First-principles data

When the point defect Pt_i⁰ in Sr6RhPt [P-31c] (32 atoms/cell) is calculated with r2SCAN, the largest shift of a host atom is 0.100 Å.
We ran SevenNet-l3i5 (machine-learned potential) on Ta3Nb4 [I4/mmm] and found that its volume is 18 Å³ per atom.
When a two-dimensional (2D) nanosheet of Hf3ZrTiSe9Cl (distant dopant pair) is calculated with r2SCAN (remark: doubtful: it includes the strain energy of another functional's geometry), the interaction energy of the pair (negative for attraction) is 0.152 eV.
When Ti6CN2 [P42/mnm] is calculated with PBEsol+DMFT, the calculated band gap is 0.0 eV.
We ran r2SCAN+D3(BJ)-ATM+SOC on the point defect H_i⁰ in SrMg2Pd [Cmcm] (32-atom simulation cell, with respect to the elemental phases) (remark: doubtful: it includes the strain energy of another functional's geometry) and found that its defect formation energy is -0.5 eV.
We ran SG4 on Mg3BeC2 [Pn-3m] and found that its energy of formation is 0.4 eV per atom.
When a KAuCdS2(010) slab [P2/c] (5.3 Å thick) is calculated with vdW-DF-C09, the electron affinity is 2.7 eV.
We ran HSE06 on a ZnInSn(110) slab [F-43m] (9.3 Å thick) and found that its work function is 4.1 eV.
When the point defect v_S⁰ in RbLaS2 [R-3m] (28-atom simulation cell, with respect to the elemental phases) is calculated with PBEsol, the defect formation energy is 4.7 eV.
We ran v2-sregTM on the point defect v_Au⁰ (site 4 of 5) in Au14AgAl [P4/mmm] (32 atoms/cell) and found that its density of states within about 0.4 eV of the Fermi level is 0.300 states/eV per atom.
We ran MACE-MPA-0 (machine-learned potential) on BaPdSiGe2 [I4mm] (remark: without LO-TO splitting) and found that its top optical phonon is 256 cm⁻¹.
We ran r2SCAN+rVV10 on the (001) surface of lakargiite (calcium zirconium oxide) (11.1 Å thick) and found that its surface energy is 1.5 J/m².
We ran r2SCAN+SOC on a Nb3Ru4Al(110) slab [P4/mmm] (6.5 Å thick) and found that its work function is 4.5 eV.
We ran optB88-vdW on SnGe [Cm] and found that its density of states within about 0.4 eV of the Fermi level is 0.160 states/eV per atom.
We ran MACE-MPA-0 (machine-learned potential) on the point defect Ag_Ti (14-fold site) in titanium [P6/mmm] (1/36 substitution) and found that its substitution energy is 0.6 eV.
We ran r2SCAN on BaCu2PdO4 [Ama2] and found that its density is 7.058 g/cm³, its mean distance to the nearest neighbour is 2.112 Å, its lattice constant a is 5.935 Å, its lattice constant b is 8.311 Å, its lattice constant c is 8.295 Å and its mean distance from Cu to its 4 nearest neighbours is 2.069 Å.